DFT results

At the DFT-PBEsol level, a perovskite CaTiO3 supercell of 8 formula units with 1 Ca vacancy and 1 O vacancy (lowest-energy config. found, stress = 0, SG P1, pseudocubic a ≤ b ≤ c) (remark: not checked against measurements; the perovskite cell's tilts and polarity may come from its cation order; functionals give different space groups) shows a mean angle subtended at a shared anion by adjacent octahedral cations of 154.5 degrees and a max. cell-angle deviation from 90° of 1.1 degrees.
At the DFT-PBEsol level, (Nd, Al) co-substituted perovskite CaTiO3 (3 Nd on Ca sites and 3 Al on Ti sites per 8 formula units) (SQS, no configurational averaging, zero stress, space group: P1, pseudocubic axes: a ≤ b ≤ c) (remark: not checked against measurements; the perovskite cell's tilts and polarity may come from its cation order) shows a mean angle subtended at a shared anion by adjacent octahedral cations of 157.2 degrees and a max. cell-angle deviation from 90° of 0.4 degrees.